DFT results

* LiCuTe (space group F4̄3m): the RPA on the volume (on PBEsol's orbitals) V_RPA 18.93 A^3/atom
* LuAgSe2 (space group P212121): HSE06 calculated E_gap 2.04 eV
* RbYS₄ (space group P4/nbm): r²SCAN+rVV10 shear modulus μ 28 GPa, tensile modulus 71 GPa
* CaMnP2 (space group P21/m): r2SCAN formation energy per atom -0.93 eV per atom
* hcp scandium trihydride (space group P6₃/mmc): r2SCAN ρ 2.70 g/cm3, decomposition energy ΔEd (compound minus competing phases) 7 meV/atom, N(EF) 0.05 per eV per atom
* CsB2F7 (space group P-1): r²SCAN0 formation energy per atom -3.26 eV per atom
* gamma-magnesium hydride: r2SCAN ρ 1.47 g/cm3, decomposition energy ΔEd (compound minus competing phases) -263 meV/atom, cohesive energy 2.39 eV per atom [experiment: MgH2 (P42/mnm): density 1.45 g/cm³, cohesive energy 658.3 kJ/mol (298.15 K, atomisation enthalpy at 298 K)]
* TlF (space group Fm-3m): r2SCAN formation energy per atom -1.82 eV per atom [experiment: formation enthalpy -326 kJ/mol (NaCl type)]
* Sc2CF2 (space group R-3m): r²SCAN+rVV10 ρ 3.28 g/cm3, cohesive energy 6.28 eV per atom
* YbPdAs (space group P6₃/mmc): r2SCAN total magnetic moment per atom 0.00 Bohr magnetons per atom
* Ba₃HfRe₂O₉ (space group P4/mmm): r2SCAN max. atomic moment 1.21 μB, spontaneous magnetization 0.00 T, min(E_non-FM) − EFM -420 meV per magnetic atom
* Cs₄CrS₅ (space group Cc): PBE total magnetic moment per atom 0.20 Bohr magnetons per atom
* tantalum nitride (space group I4₁md), spin polarisation off: r2SCAN formation energy per atom -1.30 eV per atom [experiment: TaN (hexagonal): formation enthalpy -251 kJ/mol, or -1.3 eV/atom (298 K)]
* Cr₂Re₂Mn (space group I4/mmm): PBE V/N 13.1 A^3/atom
* Rh₂VGa (space group Fm3̄m): r2SCAN max. atomic moment 1.61 μB, spontaneous magnetization 0.00 T, magnitude of the spin polarization at the Fermi level 0.0 %, min(E_non-FM) − EFM -5 meV per magnetic atom
* LuTeCl (space group P3m1): r²SCAN+rVV10 formation energy per atom -1.90 eV per atom
* LiFeF₄ (space group P1̄), transition: Curie: r²SCAN linear response, Monte Carlo Curie temperature from linear response 266 K
* quadruple perovskite YCu₃Cr₄O₁₂: a test of r²SCAN+U's magnetic order (no splitting calculated) mean AM spin splitting at the HSE06 level 0.000 eV
* Si5O7(BO3)2 (space group P-6): r2SCAN formation energy per atom -2.87 eV per atom
* MgZn(CN₂)₂ (space group R3̄m): HSE06 formation energy per atom -0.32 eV per atom
* Li₃Mn₂GeP (space group P4mm): PBE altermagnetic (AM) stabilisation energy ΔE = min(E_non-AM) − min(EAM) 3.3 meV per magnetic atom, average altermagnetic spin splitting 0.106 eV, maximum altermagnetic spin splitting 0.61 eV, current spin polarization along the optimal direction 16 %
* SrCu₂P₄ (space group I4/mmm): r2SCAN formation energy per atom -0.46 eV per atom
* TlAsTeO6 (space group Imma): r2SCAN V/N 13.1 A^3/atom
* Hf₂V₃Zn (space group P6₃/mmc): r2SCAN formation energy per atom -0.08 eV per atom